Q: What does ωB97M-V/SMD//B3LYP-D4 give for the bond-cleaving attack of HF, accompanied by AcOH, on the Si–N bond of the Si3N4 cluster model Si(NHSiH3)3-NH2 in water (associative reaction path, 1 M etchant as a preformed complex, 3 added explicit waters) (remark: this method missed its lab check; ωB97M-V's Si-N barriers are far below those from measured etch rates)?
A: The Gibbs energy barrier at 25 °C (largest rise from the reactants or any minimum reached first) is 23.8 kJ/mol and the log10 of the Eyring rate per bond in s⁻¹ (25 °C, 1 mol/L of preassociated etchant) is 8.6.